First-principles data

Q: What does RPBE give for neutral interstitial N in magnesium (Mg) in Fm-3m, cubic (supercell size: 27 atoms)?
A: The density of states N(E) averaged over approximately EF ± 0.4 eV is 0.476 states/eV per atom.

Task: estimate the PBE+D3(BJ) result for CuAg2Sb(100) in Pmn21, orthorhombic (d_slab = 9.2 Å) (remark: doubtful: it includes the strain energy of another functional's geometry).
Answer: E_surf 1.03 J/m^2

Task: estimate the rev-vdW-DF2 result for an atomically thin sheet of ordered Sn0.5Ge0.5S in Pmc21, orthorhombic (N = 4 layers).
Answer: calculated energy band gap 0.39 eV

Task: estimate the DFT-PBE result for In3P2As(100) in I-4m2, tetragonal (d_slab = 6.4 Å).
Answer: ⟨dNN⟩ 2.583 Å, slab thickness between the outermost nuclei 4.881 Å and minimum interatomic distance 2.550 Å

Q: What does PET-OMat-S (machine-learned potential) give for a neutral H interstitial in GeSi2N4 in P21/m (28-atom cell, from the pure elements)?
A: The ΔEf is 1.14 eV.

Q: What does DFT-r2SCAN give for W2Sn2S4TeSe3 in P3m1, trigonal?
A: The density of states N(E) averaged over approximately EF ± 0.4 eV is 0.205 states/eV per atom.

Q: What does PBE+D3(BJ) give for a Ga-on-Hg substitution in HgCdMgS3 in P3m1, trigonal (1 out of 4)?
A: The calculated largest spacing between adjacent energy levels near the Fermi level is 0.935 eV and the calculated HOMO-LUMO gap is 0.000 eV.

Task: estimate the WC result for AlB2-type TiB2 in P6/mmm.
Answer: density of states N(E) averaged over approximately EF ± 0.4 eV 0.130 states/eV per atom